Simulation summary

Formula	Space group	Method	Calculated energy band gap [eV]
AmRb₂O₄	I4/mmm, tetragonal	HSE06	1.66
FeCoSe₄	P2/m, monoclinic	HSE06	0.00
Li3VSiO4(CO3)	P21/m	HSE06	3.42
ordered Ba₀.₅Sr₀.₅FeO₃	P4/mmm, tetragonal	HSE06	0.00